Simulation summary

Within GGA-PBE, Sn4Nb4S11ClSe4 (space group P3m1) (remark: doubtful) is found to have a density of states within about 0.4 eV of the Fermi level of 0.360 states/eV per atom.

MoW3TeSe7 (space group Pm) was studied in PBE+D3(BJ), where its volume equals 20.9 Å³ per atom.